Simulation summary

[a collision-limit estimate on r2SCAN-D4//PBE0-D3(BJ)] the gas-phase reaction Be(NEtMe)2 → Be(NEtMe) + NEtMe (remark: not checked against measurements): log10 of an upper bound on the high-pressure rate constant in s⁻¹ at 200 °C = -23.7, log10 of an upper bound on the high-pressure rate constant in s⁻¹ at 300 °C = -16.1, log10 of an upper bound on the high-pressure rate constant in s⁻¹ at 400 °C = -10.7
[a collision-limit estimate on PBE0-D3(BJ)] gas-phase reaction RuF2 → RuF + F (remark: not checked against measurements; spin-orbit coupling is treated only roughly): log10 of an upper bound on the high-pressure rate constant in s⁻¹ at 200 °C = -39.8, log10 of an upper bound on the high-pressure rate constant in s⁻¹ at 300 °C = -30.0, log10 of an upper bound on the high-pressure rate constant in s⁻¹ at 400 °C = -23.1
[a collision-limit estimate on ωB97M(2)//PBE0-D3(BJ)] gas-phase reaction YI3 → YI2 + I (remark: not checked against measurements): log10 of an upper bound on the high-pressure rate constant in s⁻¹ at 200 °C = -23.8, log10 of an upper bound on the high-pressure rate constant in s⁻¹ at 300 °C = -16.7, log10 of an upper bound on the high-pressure rate constant in s⁻¹ at 400 °C = -11.6
[a collision-limit estimate on r2SCAN-D4//PBE0-D3(BJ)] gas-phase reaction Hf(NMe2)3(hfac) → Hf(NMe2)3 + hfac, hfac: hexafluoroacetylacetonato (remark: not checked against measurements): log10 of an upper bound on the high-pressure rate constant in s⁻¹ at 200 °C = -37.9, log10 of an upper bound on the high-pressure rate constant in s⁻¹ at 300 °C = -27.5, log10 of an upper bound on the high-pressure rate constant in s⁻¹ at 400 °C = -20.2